DFT results

Compound  Space group  Case  Functional  Result
monoclinic KGaSe2  C2/c, monoclinic  temperature: 300  Boltzmann equation in PET-MAD, on a structure that the potential relaxed and DFT didn't  mean lattice thermal conductivity κL at 300 K (BTE, machine learning potential) 1.05 W/mK; lattice contribution to the thermal conductivity at 300 K, maximum over all directions (Boltzmann transport, machine-learnt potential) 2.01 W/mK; lattice thermal conductivity along the least conductive direction at 300 K (BTE, machine-learned potential) 0.56 W/mK; lattice thermal conductivity anisotropy ratio κ_max/κ_min at 300 K (BTE, machine-learned potential) 3.58; average isotopically pure lattice thermal conductivity at 300 K (BTE, machine-learning potential) 1.06 W/mK; MLIP-predicted mean relative line width of the phonon modes at 300 K from the Peierls-Boltzmann equation 5.2 %
Pd2SbTe  P-6m2  -  r²SCAN+rVV10  atomic volume 21 Å³ per atom
SrOsSi3  I4mm  -  r²SCAN  mass density 6.54 g/cm3; cohesive energy Ec 5.15 eV/atom; DOS at EF 0.369 per eV per atom
CaRh2O4  Pmmn  temperature: 300, grain: 20  Boltzmann equation in r²SCAN  mean κ_lat at T = 300 K obtained by solving the phonon Boltzmann equation with r2SCAN force constants 26.73 W/mK; minimum principal component of κph(300 K) from the BTE at the r²SCAN level 8.28 W/mK; max/min LTC anisotropy at 300 K (DFT-r2SCAN + BTE) 5.14; mean phonon Γ/ω at 300 K (r2SCAN BTE) 0.7 %; Wigner coherence term as a fraction of the total lattice thermal conductivity at 300 K (r2SCAN, Boltzmann transport) 1 %; lattice contribution to the thermal conductivity κ_lat (300 K, 20 nm grains, r2SCAN) 8.4 W/mK
YCd2In  Fm-3m  -  GGA-PBEsol  mass density 7.79 g/cm3; DOS at EF 0.26 per eV per atom
trigonal Y3GePo2  P-3m1, trigonal  -  r²SCAN+rVV10  atomic volume 29 Å³ per atom
triclinic K5(NO2)(OH)4  P1, triclinic  -  HSE06+D3  calculated energy gap 4.2 eV
rhombohedral K5BiWO4  R-3m, rhombohedral  -  r²SCAN  calculated smallest direct band-gap energy Eg,dir 1.12 eV